amorphous TiO2 with 4.1 OH per nm², reaction Ru(tmm)(CO)3 → Ru(tmm)(CO)2* + CO (Ru(tmm)(CO)3 = tricarbonyl(trimethylenemethane)ruthenium) at a full inhibitor layer of pyridine (bound by pyridine + H* → C5H6N*; 1.4 per nm²), less one molecule per cell,, 1.46 nm² cell by r²SCAN+rVV10 (remark: an unconfirmed saddle; one patch of a glass that a learned potential made) -> Bader charge of the reacting O atom at the transition state -1.17 e, Bader charge of the reacting Ru atom at the transition state 0.88 e, Bader charge of the reacting C atom at the transition state 1.15 e